When a neutral arsenic vacancy defect (Vac_As) in InGaNAs in P3m1 (periodic cell with 36 atoms) is calculated with r2SCAN meta-GGA, the density of states within about 0.4 eV of the Fermi level is 0.090 states/eV per atom.
We ran DFT-LDA on Al3In5N4P4 in Cm and found that its volume is 17.6 Å³/atom.
When a sheet of BiSbI6 is calculated with WC, the electron affinity is 4.09 eV.
We ran vdW-DF-cx on PtSSe in P3m1 and found that its density of states within about 0.4 eV of the Fermi level is 0.198 states/eV per atom.
When the (10-10) surface plane of InN (indium nitride) (d_slab = 12.2 Å) is calculated with r2SCAN meta-GGA, the electron affinity is 4.78 eV. In the lab, InN (P63mc) shows an electron affinity of 5.8 eV (approximate value).
We ran r2SCAN meta-GGA on a slab cut parallel to the (001) plane of CoNiGeSi (~9 Å thick, indexed on the ordered crystal's axes, outermost Co replaced by Pt) and found that its work function is 4.74 eV.
When intermetallic Fe3Mo in Fm-3m is calculated with GGA-PBEsol, the density of states within about 0.4 eV of the Fermi level is 0.929 states/eV per atom, the spin polarisation near the Fermi level is 5.45 %, the largest spin moment on one atom is 2.430 μB and the energy of mixing from Mo and Fe in the Im-3m structure is 48.09 meV/atom.
We ran GGA-PBE on Ga4AlSb2As3 in Cm and found that its energy of mixing from Ga4AlSb5 and Ga4AlAs5 in the Imm2 structure is 16.98 meV/atom.
When a neutral F interstitial in Ge2BiSbTe5 in Cm (36-atom cell) is calculated with GGA-PBEsol, the net spin moment of the cell is 0.933 μB and the largest spin moment on one atom is 0.110 μB.
When BaH2GeO4 in I-42d is calculated with r2SCAN meta-GGA, the volume is 12.7 Å³/atom.
We ran r2SCAN meta-GGA on an antimony dopant on a manganese site (Sb_Mn) (site 2 of 2) in Ca2Mn3O8 (calcium manganese oxide) in C2/m (substitution level 1/6) (remark: doubtful: it includes the strain energy of another functional's geometry) and found that its substitution energy is 1.87 eV.
We ran MACE-MPA-0 (machine-learned potential) on the (11-20) surface of Cd2SeTe in P3m1 (8.8 Å film) and found that its surface energy is 0.16 J/m2.
We ran MACE-MPA-0 (machine-learned potential) on intermetallic Pd12InPb3 in Im-3m and found that its volume is 17.3 Å³/atom.
We ran PBE+D3(BJ) on Hf2ZrTiCl16 in P1 and found that its volume is 26.7 Å³/atom.
When a neutral Fe vacancy in FeCoB in Ima2 (under +1.5% of biaxial strain in the (001) plane ({100} on the underlying tetragonal axes), 24-atom cell) is calculated with GGA-PBEsol, the density of states within about 0.4 eV of the Fermi level is 0.862 states/eV per atom, the spin polarisation near the Fermi level is -28.70 %, the net spin moment of the cell is 20.2 μB and the largest spin moment on one atom is 1.964 μB.
We ran r2SCAN meta-GGA on W2FeB2 (tungsten iron boride) in Immm and found that its calculated band gap is 0.00 eV.